Computed values

At the r2SCAN+rVV10 level, Tl2ReTcS4 [P1] shows a crystallographic density Dx of 7.30 g cm⁻³, an energy relative to competing phases of 8 meV per atom and an E_coh of 4.56 eV/atom.
At the r2SCAN level, CaOs₂O₆ [P3̄1m] shows a crystallographic density Dx of 7.39 g cm⁻³, an energy relative to competing phases of 3 meV per atom and an E_coh of 5.56 eV/atom.
At the optB86b-vdW level, TiF2 [P63/mmc] shows a crystallographic density Dx of 4.09 g cm⁻³ and an energy relative to competing phases of 87 meV per atom. Measurements on TiF2 (phase not stated) find a density of 3.7 g/cm³.
At the r2SCAN level, LiB₁₂ [I4̄2m] shows a crystallographic density Dx of 2.27 g cm⁻³, an E_coh of 5.83 eV/atom and a density of states at the Fermi energy of 0.207 per eV per atom.